DFT results

Ni2AuAgSn4(010) slab (No. 12), t_film = 4.1 Å | HSE06 | computed band gap 0.00 eV
Zn3Hg3Se4Te2 (No. 8) | PBEsol | computed band gap 0.00 eV